non-crystalline HfO2 bearing 6.7 OH nm⁻², then with Cl in place of OH at 3.3 nm⁻², recoil ejection of Hf from the surface, out-of-plane outward kick to Hf, surface bonds 5 Hf-O and 2 Hf-Cl, 3.39 Å below the highest atom, 1.19 nm² cell, T 0 K by r2SCAN molecular dynamics (remark: not checked against measurements; may be off, as the trajectory didn't conserve energy well; may be lower, as a weaker kick's trajectory was cut short; it passes close to another atom; a learned potential made the glass; from the kinematics of one elastic head-on hit from behind, so not a sputtering threshold) => minimum He ion energy needed to transfer the threshold recoil energy 177 eV, minimum Ne ion energy needed to transfer the threshold recoil energy 41.5 eV, minimum Ar ion energy needed to transfer the threshold recoil energy 25.4 eV, minimum Kr ion energy needed to transfer the threshold recoil energy 17.4 eV, minimum Xe ion energy needed to transfer the threshold recoil energy 15.5 eV, electron energy Ee required to produce the threshold recoil in a head-on elastic collision 723 keV
O/Al(100) at a coverage of 3.1 atoms/nm², recoil ejection of O from the surface, momentum imparted along the outward normal to the topmost atom, O, held to the surface by 3 O-Al bonds, 1.27 nm² surface cell at 0 K by r2SCAN molecular dynamics (remark: this method missed its lab check on differences between elements' cohesive energies; from the kinematics of one elastic head-on hit from behind, so not a sputtering threshold) => minimum He ion energy needed to transfer the threshold recoil energy 15.4 eV, minimum Ne ion energy needed to transfer the threshold recoil energy 9.99 eV, minimum Ar ion energy needed to transfer the threshold recoil energy 12.1 eV, minimum Kr ion energy needed to transfer the threshold recoil energy 18.3 eV, minimum Xe ion energy needed to transfer the threshold recoil energy 25.5 eV, electron energy Ee required to produce the threshold recoil in a head-on elastic collision 67.4 keV
(2×1) Si(100) dimer surface with OH–dimer–H units, OH consistently on the same side of the row, recoil ejection of Si from the surface, Si given momentum along the outward surface normal, 4 Si-Si bonds to the rest of the surface, Δz = 3.26 Å below the highest atom, 1.18 nm² cell, 0 K by r2SCAN molecular dynamics (remark: this method missed its lab check on differences between elements' cohesive energies; it probably has to squeeze past another atom; a weaker kick sends it skimming sideways, and might free it in the end; from the kinematics of one elastic head-on hit from behind, so not a sputtering threshold) => minimum He ion energy needed to transfer the threshold recoil energy 30.9 eV, minimum Ne ion energy needed to transfer the threshold recoil energy 13.9 eV, minimum Ar ion energy needed to transfer the threshold recoil energy 13.9 eV, minimum Kr ion energy needed to transfer the threshold recoil energy 18.0 eV, minimum Xe ion energy needed to transfer the threshold recoil energy 23.3 eV, electron energy Ee required to produce the threshold recoil in a head-on elastic collision 151 keV